DFT results

Sc3YO6 (space group P21/m, #11), start: r²SCAN; GW (G0W0@r²SCAN); computed band gap 4.91 eV